First-principles data

[r²SCAN+rVV10//rev-vdW-DF2] dissociation step *CHNH → *CH + *NH on the (111) facet of Ni (remark: not checked against measurements): ΔE of reaction with adsorbates at infinite separation = -0.35 eV
[r²SCAN ΔSCF on r²SCAN+rVV10 geometries] bare Ir(111) slab, Ta atom (bonded to 5 Cl, and to 3 Ir of the surface) of intact adsorbed TaCl5, adsorbed at a surface density of 0.98 × 10¹⁴ per cm² (remark: its lab check passed, but had no case like this; its calibration, in a metal, may not carry over; less sure for a transition metal in a compound): binding energy Eb of the tantalum 4f7/2 level with respect to the Fermi energy after calibration to one experimental line = 24.45 eV
[r²SCAN+rVV10] amorphous SiBCN with 8 at.% H (Si₂₈B₂₄N₅₄C₈H₁₀ model), reaction B-N + NH3 → B-NH2 + H-N of one molecule with one B-N bond, at a 1.44 Å bond chosen as representative, where the B under attack is bound to 2 N and 1 C and the departing N to 2 B and 1 Si, that N having back bonds at 98° and 129° to the bond (remark: the glass is a bond-switching model; this glass's gap and easiest reactions may be those of defects; the attacked bond doesn't fully break): ΔE_ZPE at the TS (vs. free gas + empty glass) = 0.03 eV, ΔZPE of reaction (vs. free molecule + bare glass) = 0.16 eV
[RPBE//r²SCAN+rVV10] Pt(111), with a quarter layer of O in fcc hollows (2×2), etch step HF(g) → F (on 1 Pt) + H (on 1 O) (HF splitting its H-F bond, starting over Pt and O), 1.07 nm² cell (remark: not checked against measurements; its electronic state is in doubt): reactant adsorption energy before reaction (negative means binding) = 0.05 eV, energy of the product relative to the separated reactants = 0.31 eV
[r2SCAN] a-InGaZnO (In:Ga:Zn = 4:2:3), In atom (bonded to 5 O; 3.51 Å from the defect) at an O vacancy (charge +2; the missing O was bonded to 1 Ga and 2 Zn; nearest metals Zn at 2.0 Å, Ga at 2.1 Å, Zn at 2.3 Å, In at 3.5 Å and Ga at 3.6 Å) (remark: not checked against measurements; a learned potential made the glass; without the cell's charged background, about 0.2 eV higher per unit of positive charge; with the core hole its sign may differ): initial-state indium 1s core-electron binding energy minus its mean value in the film without defects = 0.24 eV, ΔEB(In 1s, initial state) with respect to the same site in the defect-free cell = 0.33 eV
[LAK on r²SCAN geometries] InGaZnO₄ quenched into the amorphous state at 270 K ps⁻¹, O atom (bonded to 3 In and 1 Zn; 3.14 Å from the defect) at an O vacancy holding one H (charge -1; as H on metal; the missing O was bonded to 1 In, 1 Ga and 1 Zn; nearest metals Zn at 1.6 Å, In at 2.0 Å, Ga at 2.5 Å, Zn at 3.1 Å and Zn at 3.5 Å) (remark: such values missed their lab check; a learned potential made the glass; it may ionize in a larger cell; metals trap two of the electrons, and in HSE06 such forms are almost never as stable as charge +1; includes a lasting rearrangement of the glass): ¹⁷O quadrupolar coupling constant C_Q = 1.25 MHz
[PBEsol on r²SCAN+rVV10 geometries] unsupported (101) nanosheet comprising 8 cationic layers of orthorhombic Pca21-Hf₀.₅Zr₀.₅O₂, polar axis c, Hf and Zr in alternate planes, at -3% biaxial strain, with 1 × (OH⁻ added on the positive face and H⁺ added on the negative face) per 35 Å² cell (remark: not checked against measurements): specific surface energy (mean of both faces, relative to the equally strained crystal and free H2O at 0 K) = 1.06 J m-2, energy relative to the bulk monoclinic (P21/c) phase without strain and free H2O at 0 K = 411.9 meV per cation, total energy of the uncleaved crystal at matching strain relative to that of undeformed monoclinic bulk (space group P21/c) = 124.4 meV per cation
[r2SCAN] polar orthorhombic (Pca21) ZrO2 with Mn on 3.12% of the cation sites and compensating vacancies on 1.56% of the O sites, stress-free, one quasi-random Zr31MnO63 cell, lowest unconstrained path found for polarization reversal in 32 formula units (remark: not checked against measurements): activation barrier for ferroelectric switching = 30.2 meV per formula unit
[ωB97M-V//PBE0-D3(BJ)] gas-phase reaction AlH(CH3)I → Al(CH3) + HI (remark: this method missed its lab check on main-group barriers): enthalpy of activation at 298 K for a single step = 259.2 kJ/mol
[r²SCAN + transition-state theory with a kT/h prefactor] SiO2 on Si(001) (model 2), Si dangling bond (backed by three Si, a model of the Pb1 centre) near the interface, 1.1 Å into the Si from interface 2, total charge -1, reaction: Si-H + H in a bond of the channel → bare Si + H2 (remark: one path at one site in one model; the bonds that change differ from those named; the same calculation in HSE06 missed its lab check): log10(kf/s⁻¹) with zero-point energy correction at 125 °C = 6.5, log10(kf/s⁻¹) with zero-point energy correction at 400 °C = 9.4, base-10 logarithm of the reverse rate constant (s⁻¹) including zero-point energy at 125 °C = 5.8, base-10 logarithm of the reverse rate constant (s⁻¹) including zero-point energy at 400 °C = 8.9
[a collision-limit estimate on ωB97M(2)//PBE0-D3(BJ)] gas-phase reaction Mg(iBu)2 → Mg(iBu) + iBu (remark: not checked against measurements): upper-bound log10 k(p→∞) at 200 °C, with k in s⁻¹ = -7.5, upper-bound log10 k(p→∞) at 300 °C, with k in s⁻¹ = -2.6, upper-bound log10 k(p→∞) at 400 °C, with k in s⁻¹ = 0.8
[RPBE-D3//r²SCAN+rVV10] WCl₅ on clean α-Al₂O₃(0001), intact molecule, surface coverage 0.73 nm^-2 (remark: not checked against measurements; at best metastable, as a reacted form is lower in r2SCAN+rVV10; a bond of the surface opens): adsorption energy, defined as E(adsorbate/surface) − E(surface) − E(free adsorbate) = -3.07 eV
[r²SCAN+rVV10 on rev-vdW-DF2 geometries] adsorbate-free Ru(0001) surface, ordered monolayer of the alcohol C18H38O (R-OH → RO* + ½ H2, R = octadecyl), 4.54 molecules/nm², 2 per cell (remark: this kind of calculation missed its lab check; such changes were mostly too negative): work function shift relative to the uncoated surface = -1.81 eV
[r²SCAN+rVV10] Zr(NMe2)4 adsorbed on hydroxylated hexagonal La2O3(0001), with 10.0 OH per nm², coverage 0.83 per nm², intact (remark: not checked against measurements; one of several forms of this termination; the surface is metastable, as it has a lower form): adsorption energy, defined as E(adsorbate/surface) − E(surface) − E(free adsorbate) = -2.16 eV
[r²SCAN + T-matrix and Boltzmann transport] 3C-SiC (F-43m), La on Si's site, neutral, 1 unpaired electron, 1e20 defects/cm³ (remark: this method missed its lab check; leaves out scattering by the defect's spin or reorientation; may not be converged in the phonon mesh): κ_lat at 300 K with the defects modeled as pure mass disorder = 197 W/mK, lattice thermal conductivity at 300 K with defect scattering from force-constant changes only = 196 W/mK
[r²SCAN with semicore states] non-crystalline In-Ga oxide of metal composition In:Ga = 3:1, Ga atom (bonded to 4 O at 1.79 to 1.89 Å), sample 3, generated by quenching, no defect introduced (remark: such values missed their lab check; a learned potential made the glass): NQCC C_Q for Ga-71 = 21.0 MHz
[PBE0-D3(BJ)//ωB97X-D3(BJ)] gaseous CHClBr, name: bromochloromethyl radical: adiabatic ionisation potential (AIP) = 8.22 eV
[a mean-field microkinetic model on optB88-vdW//rev-vdW-DF2 (worse than guessing on published processes)] ABC-type thermal ALD of IrSi (A = IrCl₃, B = SiHCl₃, C = H₂) on Si-terminated IrSi(011) (cell axes b < a < c), doses: 10 Pa for 2 s then 100 Pa for 10 s then 100 Pa for 10 s, with 5 s purges (remark: this model missed its lab check; growth from the precursor alone may be false; some by-products' volatility is assumed; saturation is unsure, as dense layers rebuild the surface; self-limited growth, off the film's composition): net Ir atom uptake per ALD cycle at 100 °C = 2.3 atoms/nm², net Si atom uptake per ALD cycle at 100 °C = 0.00 atoms/nm², net Ir atom uptake per ALD cycle at 200 °C = 3.7 atoms/nm², net Si atom uptake per ALD cycle at 200 °C = 0.093 atoms/nm²
[r²SCAN+rVV10] monolayer MoS2, after replacing 5.7 S per nm² by Cl, 1.40 nm² cell (remark: a rebuilt layer, which a real surface needn't reach): initial mean Bader charge of surface Mo later bonded to 1 added Cl = 1.33 e, post-modification mean Bader charge of surface Mo bound to 1 added Cl = 1.33 e, average backbond length to S before the modification for surface Mo bound to 1 of the added Cl (intact backbonds only) = 2.403 Å, mean bond distance from surface Mo carrying 1 added Cl to its back-bonded S neighbors, intact bonds, after modification = 2.413 Å
[transition-state theory on ωB97M-V//r²SCAN+rVV10] amorphous SiO2 with 4.1 OH per nm², reaction [C4H9O3P]H* + Hf(OtBu)4 → [C4H9O3P]Hf(OtBu)3* + tBuOH (Hf(OtBu)4 = tetrakis(tert-butoxo)hafnium) at a full inhibitor layer of butylphosphonic acid (bound by BuPO3H2 + OH* → PC4H10O3* + H2O; 3.4 per nm²), less one molecule per cell,, 1.45 nm² cell, gas at 10 Pa (remark: not checked against measurements; a chelated product may be lower; an upper limit; one patch of a glass that a learned potential made; the slab has a lower form; with estimated vibrations): Ea for desorption of the gaseous product (Arrhenius, 250 °C) = 0.88 eV, log10 of the desorption rate constant of the gaseous product in s⁻¹ at 250 °C = 8.9
[ωB97M(2)//PBE0-D3(BJ)] gas-phase reaction SiCl3(NHEt) → SiCl3(NH2) + C2H4 (remark: not checked against measurements): ΔH_rxn at 298 K = 73.3 kJ/mol
[scalar-relativistic ωB97M-V] neutral Ba atom interacting with a second neutral Ba atom in vacuum, lowest potential curve found, separated-atom asymptote set to zero (remark: not checked against measurements): pair interaction energy at an interatomic distance of 0.8 Å = 813.3 eV, pair interaction energy at an interatomic distance of 0.9 Å = 526.5 eV, pair interaction energy at an interatomic distance of 1 Å = 353.7 eV, pair interaction energy at an interatomic distance of 1.1 Å = 247.7 eV, pair interaction energy at an interatomic distance of 1.2 Å = 178.2 eV, pair interaction energy at an interatomic distance of 1.3 Å = 129.8 eV
[harmonic transition-state theory on rev-vdW-DF2] NH_ads + O_ads -> OH_ads + N_ads on RuAl(100) (Al-terminated) (remark: this method missed its lab check on barriers; a lower minimum lies just before the saddle): lg(kf/s⁻¹) at 200 °C, site-normalised, unit coverages = 6.4, lg(kf/s⁻¹) at 300 °C, site-normalised, unit coverages = 7.5, lg(kf/s⁻¹) at 400 °C, site-normalised, unit coverages = 8.2
[r²SCAN with semicore states] a-InGaZnO (In:Ga:Zn = 3:1:1), O atom (bonded to 4 In at 2.12 to 2.38 Å), sample 3, generated by quenching, no defect introduced (remark: such values missed their lab check; a learned potential made the glass): ¹⁷O quadrupolar coupling constant C_Q = 2.99 MHz